BaS2O6 (R3) by r2SCAN+D3(BJ) (remark: doubtful) -> hole effective mass mh* harmonically averaged over directions 1.893 mₑ